Calculated properties

## dissociation of adsorbed N2H4 into adsorbed NH2NH and H on CO-precovered Rh(111) (9.9 CO per nm²), 1.01 nm² of surface per periodic cell
harmonic transition-state theory on RPBE//rev-vdW-DF2 results
log10 k_f(200 °C) in s⁻¹: 0.0
log10 k_f(300 °C) in s⁻¹: 2.3
log10 k_f(400 °C) in s⁻¹: 4.0
log10 of the site-normalized backward rate constant in s⁻¹ at unit coverages, 300 °C: 3.7

## the reaction N2O* → N2* + O* on Ir(111) precovered with 2.9 CH2CHCH2 per nm², 1.03 nm² cell
harmonic transition-state theory on optB88-vdW//rev-vdW-DF2 results
remark: the same calculation in rev-vdW-DF2 missed its lab check on clean surfaces' barriers
log10 k_f(200 °C) in s⁻¹: 13.0
log10 k_f(300 °C) in s⁻¹: 13.1
log10 k_f(400 °C) in s⁻¹: 13.1
log10 of the site-normalized backward rate constant in s⁻¹ at unit coverages, 300 °C: -4.4
common logarithm of the reaction probability per surface collision from the gas phase at 300 °C, layer blocking not included: 0.0